{"formula": "a-In-Zn-O (cation ratio In:Zn = 2:1)", "case": "O atom (of a hydroxyl; neighbours Zn at 2.04 Å (which has 4 O), In at 2.21 Å (6 O), In at 2.27 Å (5 O); H at 0.981 Å; 0.98 Å from the defect) at interstitial H (charge +1; as a hydroxyl; nearest metals Zn at 2.4 Å, Zn at 2.5 Å, In at 2.6 Å, In at 2.7 Å and In at 2.9 Å)", "xc": "r2SCAN with a full core hole", "remark": "such values missed their lab check; a learned potential made the glass", "change in oxygen K-edge X-ray absorption onset energy from that of the same atom without the defect [eV]": 2.32, "centre-of-gravity shift of the O K-edge absorption spectrum with respect to the same atom in the defect-free cell [eV]": 0.97}